{"compound": "Sr2Mg2PdPtSi4", "space_group": "C222", "method": "PET-OMat-S (machine-learned potential)", "energy of formation [eV/atom]": -0.59}
{"compound": "PtAl₃", "space_group": "R-3m, no. 166", "method": "PET-OMat-S (machine-learned potential)", "energy of formation [eV/atom]": -0.41}
{"compound": "NbTi₂Ru", "space_group": "P4/mmm, no. 123", "method": "WC", "remark": "doubtful: it includes the strain energy of another functional's geometry", "energy of formation [eV/atom]": -0.35}
{"compound": "alpha-Sr₂CrO₄", "method": "r2SCAN", "energy of formation [eV/atom]": -2.81}
{"compound": "LiN3", "space_group": "C2/m", "method": "PET-OMat-S (machine-learned potential)", "energy of formation [eV/atom]": -0.23, "experimental value": "formation enthalpy = 2.6 kcal/mol (298 K)"}
{"compound": "Sc₃AuGa₂", "space_group": "P4/mmm, no. 123", "method": "MS2", "remark": "doubtful: it includes the strain energy of another functional's geometry", "energy of formation [eV/atom]": -0.71}
{"compound": "V2Al3", "space_group": "C2/m", "method": "PBEsol", "energy of formation [eV/atom]": -0.23}
{"compound": "BaVBiO₆", "space_group": "P312, no. 149", "method": "r2SCAN+D3(BJ)-ATM", "energy of formation [eV/atom]": -2.09}